First-principles data

formula  case  method  remark  change in enthalpy on reaction, ΔH, at 298 K [eV]
net reaction Mo(C6H6)2(gas) + 15 O2(gas) → Mo(solid) + 12 CO2(gas) + 6 H2O(gas)  -  ωB97M(2) with measured sublimation enthalpies  the same calculation in ωB97M-V missed its lab check  -65.85
reaction Ni(CH2CHCH2)Cp(g) + 44/5 O2(g) → Ni(s) + 8 CO2(g) + 17/5 H2(g) + 8/5 H2O(g)  -  CCSD(T) with measured sublimation enthalpies  -  -38.45
the reaction 3 RhF6(g) + 17/6 Si3H8(g) → Rh3Si4(s) + 9/2 SiF4(g) + 34/3 H2(g)  -  CCSD(T) with measured sublimation enthalpies and rev-vdW-DF2's formation energy of the solid  -  -63.60
the reaction Sc(acac)3(g) + 1/2 Si2H6(g) → ScSi(s) + 9/4 CH3C(O)CHCCH2(g) + 15/4 CO(g) + 21/4 H2(g)  acac: acetylacetonate  ωB97M-V with measured sublimation enthalpies and rev-vdW-DF2's formation energy of the solid  this method missed its lab check  12.72
reaction 5 MoO2Cl2(g) + 18 SiH3N(CH3)2(g) → Mo5Si3(s) + 18 HN(CH3)2(g) + 5 SiCl2(g) + 10 SiO(g) + 18 H2(g)  -  CCSD(T) with measured sublimation enthalpies and rev-vdW-DF2's formation energy of the solid  -  11.44
reaction TiCpCl3(g) + 7 SiH3Cl(g) → TiSi2(s) + CpH(g) + 5 SiCl2(g) + 10 H2(g)  -  CCSD(T) with measured sublimation enthalpies and rev-vdW-DF2's formation energy of the solid  -  7.44
the reaction Pt(CH3)3Cp(g) + 73/8 O2(g) → Pt(s) + 8 CO2(g) + 19/4 H2(g) + 9/4 H2O(g)  -  ωB97M(2) with measured sublimation enthalpies  the same calculation in ωB97M-V missed its lab check  -39.74
reaction Al(CH3CH(CH2)CH3)3(g) + Ru(tmm)(CO)3(g) → RuAl(s) + 3 CH3C(CH2)CH3(g) + 4/3 CH3CCH(g) + 3 CO(g) + 11/6 H2(g)  tmm: trimethylenemethane  ωB97M(2) with measured sublimation enthalpies and rev-vdW-DF2's formation energy of the solid  the same calculation in ωB97M-V missed its lab check  4.42
reaction Ni(acac)2(g) + SiH3Cl(g) → NiSi(s) + 2 Hacac(g) + HCl(g)  Hacac: acetylacetone (enol), acac: acetylacetonate  ωB97M(2) with measured sublimation enthalpies and rev-vdW-DF2's formation energy of the solid  the same calculation in ωB97M-V missed its lab check  -0.37